First-principles data

ordered Hf0.5Zr0.5O2 (space group Pc), Ti_Hf, net spin 1 μB at charge +1 and 0 μB at charge 0
functional: HSE06 hybrid DFT
remark: the same atoms are lower as another defect; the host also self-traps holes; such energies were too low in their lab check
Franck-Condon photoionization energy for hole release from charge +1: 2.06 eV

diamond cubic Si (space group Fd-3m), Sn on Si's site next to interstitial Cl, net spin 0 μB at charge +1 and 1 μB at charge 0
functional: HSE06 hybrid DFT
remark: the pair isn't bound at some charges; depends on the cell's size; such energies were too low in their lab check
optical ionization energy (vertical) for electron detrapping from charge 0: 0.13 eV
vertical optical emission energy, defect to valence band, charge 0 before capture: 1.01 eV

ceria (CeO2) (space group Fm-3m), V_O, net spin 1 μB at charge +1 and 2 μB at charge 0
functional: r2SCAN meta-GGA
remark: such energies were too low in their lab check
optical ionization energy (vertical) for electron detrapping from charge 0: 0.23 eV
vertical optical emission energy, defect to valence band, charge 0 before capture: 2.00 eV

alpha-alumina (space group R-3c), F_O, net spin 0 μB at charge +1 and 1 μB at charge 0
functional: DD-r2SCAN
remark: one charge is never the lowest (negative U); such values missed their lab check
optical ionization energy (vertical) for electron detrapping from charge 0: 3.77 eV
vertical optical emission energy, defect to valence band, charge 0 before capture: 6.38 eV

hexagonal lanthanum oxide (space group P-3m1), Ti_La, net spin 0 μB at charge +1 and 1 μB at charge 0
functional: r2SCAN meta-GGA
remark: such energies were too low in their lab check
optical ionization energy (vertical) for electron detrapping from charge 0: 1.89 eV

rutile titanium dioxide (space group P42/mnm), Ir_Ti, net spin 2 μB at charge +3 and 3 μB at charge +2
functional: r2SCAN meta-GGA
remark: the spin is unsure; depends on the cell's size; the host also self-traps holes; such energies were too low in their lab check
Franck-Condon photoionization energy for hole release from charge +3: 0.63 eV

bixbyite indium oxide (space group Ia-3), As_O, net spin 1 μB at charge +4 and 0 μB at charge +3
functional: r2SCAN meta-GGA
remark: it has rearranged away from the named sites; one charge is never the lowest (negative U); the host also self-traps holes; such energies were too low in their lab check
Franck-Condon photoionization energy for hole release from charge +4: 1.51 eV

4H-silicon carbide, Cl_C-C_Si complex, on the hexagonal site of C and the quasi-cubic site of Si, net spin 1 μB at charge 0 and 0 μB at charge -1
functional: HSE06 hybrid DFT
remark: the same atoms are lower as another defect; depends on the cell's size; such energies were too low in their lab check
optical ionization energy (vertical) for electron detrapping from charge -1: 0.78 eV
vertical optical emission energy, defect to valence band, charge -1 before capture: 2.36 eV

ferroelectric orthorhombic hafnium oxide, Si_Hf, net spin 0 μB at charge 0 and 1 μB at charge -1, in a metastable form at charge 0
functional: DD-r2SCAN
remark: such values missed their lab check
optical ionization energy (vertical) for electron detrapping from charge -1: 3.81 eV
vertical optical emission energy, defect to valence band, charge -1 before capture: 3.06 eV

c-boron nitride, N_B, net spin 0 μB at charge 0 and 1 μB at charge -1
functional: HSE06 hybrid DFT
remark: a lower electronic state was found; such energies were too low in their lab check
optical ionization energy (vertical) for electron detrapping from charge -1: 3.07 eV
vertical optical emission energy, defect to valence band, charge -1 before capture: 2.72 eV

wurtzite aluminum nitride (space group P63mc), C_Al, net spin 1 μB at charge -2 and 0 μB at charge -3, in a metastable form at charge -2
functional: HSE06 hybrid DFT
remark: one charge is never the lowest (negative U); such energies were too low in their lab check
optical ionization energy (vertical) for electron detrapping from charge -3: 1.98 eV
vertical optical emission energy, defect to valence band, charge -3 before capture: 3.61 eV

monoclinic zirconia (space group P21/c), Ga_Zr, net spin 2 μB at charge +1 and 1 μB at charge 0, in a metastable form at charge +1
functional: DD-r2SCAN
remark: the same atoms are lower as another defect; the host also self-traps holes; such values missed their lab check
Franck-Condon photoionization energy for hole release from charge +1: 2.14 eV

C-type yttrium oxide, Ca_Y, on the Y site with 6 O neighbours at a mean 2.28 Å, net spin 1 μB at charge 0 and 0 μB at charge -1
functional: DD-r2SCAN
remark: the same atoms are lower as another defect; the host also self-traps holes; such values missed their lab check
Franck-Condon photoionization energy for hole release from charge 0: 2.75 eV

wurtzite ZnO (space group P63mc), P on O's site, net spin 0 μB at charge +1 and 1 μB at charge 0
functional: HISS
remark: one charge is never the lowest (negative U); a lower electronic state was found; such values missed their lab check
optical ionization energy (vertical) for electron detrapping from charge 0: 3.18 eV
vertical optical emission energy, defect to valence band, charge 0 before capture: 0.28 eV

rutile SnO2 (space group P42/mnm), Bi on Sn's site, net spin 0 μB at charge +1 and 1 μB at charge 0
functional: DD-r2SCAN
remark: such values missed their lab check
optical ionization energy (vertical) for electron detrapping from charge 0: 2.11 eV
vertical optical emission energy, defect to valence band, charge 0 before capture: 1.88 eV

β-gallium oxide, V_O-S_O complex, on the O site with 3 Ga neighbours at a mean 1.91 Å and the O site with 4 Ga neighbours at a mean 2.01 Å, net spin 1 μB at charge +3 and 0 μB at charge +2
functional: HSE06 hybrid DFT
remark: one charge is never the lowest (negative U); the same atoms are lower as another defect; the pair isn't bound at some charges; the host also self-traps holes; such energies were too low in their lab check
Franck-Condon photoionization energy for hole release from charge +3: 1.86 eV

IGZO (InGaZnO4) (space group P2/m), O_i-Al_Zn complex, with its cations ordered, net spin 1 μB at charge 0 and 0 μB at charge -1
functional: HSE06 hybrid DFT
remark: one charge is never the lowest (negative U); such energies were too low in their lab check
optical ionization energy (vertical) for electron detrapping from charge -1: 2.51 eV
vertical optical emission energy, defect to valence band, charge -1 before capture: 0.51 eV

zinc-blende CdTe (space group F-43m), Sb on Cd's site, net spin 0 μB at charge +1 and 1 μB at charge 0
functional: HISS
remark: such values missed their lab check
optical ionization energy (vertical) for electron detrapping from charge 0: 1.18 eV
vertical optical emission energy, defect to valence band, charge 0 before capture: 0.67 eV

wurtzite GaN (space group P63mc), O on N's site next to S on N's site, net spin 1 μB at charge +1 and 0 μB at charge 0
functional: HISS
remark: one charge is never the lowest (negative U); the pair isn't bound at some charges; such values missed their lab check
optical ionization energy (vertical) for electron detrapping from charge 0: 2.13 eV
vertical optical emission energy, defect to valence band, charge 0 before capture: 1.93 eV

alpha-quartz SiO2 (space group P3221), N on O's site next to interstitial Li, net spin 1 μB at charge -1 and 0 μB at charge -2, in a metastable form at charge -2
functional: HSE06 hybrid DFT
remark: one charge is never the lowest (negative U); the pair isn't bound at some charges; such energies were too low in their lab check
optical ionization energy (vertical) for electron detrapping from charge -2: 2.95 eV
vertical optical emission energy, defect to valence band, charge -2 before capture: 4.87 eV